{"compound": "aqueous conversion of [Al(C2HO4)(H2O)4]²⁺ (octahedral, singlet, ligand bound by 2 carboxyl O, protonated at carboxyl O) to [Al(C2HO4)(H2O)5]²⁺ (octahedral, singlet, ligand bound by 1 carboxyl O, protonated at carboxyl O)", "system": "balanced by liquid water; ligand, in any protonation state: oxalate", "method": "ωB97M-V/SMD//B3LYP-D4 with no outer waters", "remark": "not checked against measurements", "standard ΔG at 25 °C [kJ mol⁻¹]": -0.6}
{"compound": "diamond cubic Si", "space_group": "Fd-3m", "system": "Br on Si's site", "method": "G0W0@r2SCAN + r2SCAN relaxation energies", "remark": "not converged with the cell's size; not checked against measurements", "(+/0) charge transition level above the VBM [eV]": 0.99}